Al₀.₇₄Sc₀.₁₉Zr₀.₀₇O₀.₈N₀.₄₉ glass was studied in r²SCAN with HSE06's shift (remark: a learned potential made the glass), where its theoretical optical gap E_opt from Tauc extrapolation equals 4.21 eV and its optical constant n at 633 nm equals 2.016.
(La₂O₃)₀.₇₃₉(HfO₂)₀.₂₆₁ glass was studied in r²SCAN with HSE06's shift (remark: a learned potential made the glass), where its theoretical optical gap E_opt from Tauc extrapolation equals 5.04 eV and its optical constant n at 633 nm equals 2.078.
Within DFT (r2SCAN), (ZnO)₀.₅(ZrO₂)₀.₃(HfO₂)₀.₂ glass (remark: a learned potential made the glass) is found to have a static dielectric constant of 18.2.
Co₇₁Sc₁₀B₁₉ glass (at.%) was studied in DFT (r2SCAN) (remark: a learned potential made the glass), where its ρ equals 7.397 g/cm3, its mean bond length equals 2.477 angstrom and its formation energy per atom equals -0.0512 eV atom⁻¹.
(In₂O₃)₀.₃₈₉(SnO₂)₀.₅₂₈(GeO₂)₀.₀₈₃ glass was studied in r²SCAN with HSE06's shift (remark: a learned potential made the glass), where its theoretical optical gap E_opt from Tauc extrapolation equals 2.20 eV and its optical constant n at 633 nm equals 2.086.
amorphous Ge28As18Se54 was studied in hybrid DFT (HSE06) (remark: a learned potential made the glass), where its theoretical band gap (tail states excluded) equals 2.05 eV.
Within r²SCAN+rVV10, (HfO₂)₀.₅₁₄(La₂O₃)₀.₂₁₅(Al₂O₃)₀.₁₇₄(ZrO₂)₀.₀₉₇ glass (remark: a learned potential made the glass) is found to have a ρ of 6.724 g/cm3, an E-modulus of 117 GPa, an average number of nearest neighbors per cation of 6.06, a mean bond length of 2.196 angstrom and a formation energy per atom of -3.64 eV atom⁻¹.
amorphous Ge32Sb30S38 was studied in r²SCAN+rVV10 (remark: a learned potential made the glass), where its ρ equals 4.489 g/cm3, its E-modulus equals 34.9 GPa, its mean coordination number equals 2.98, its mean bond length equals 2.514 angstrom and its formation energy per atom equals -0.0815 eV atom⁻¹.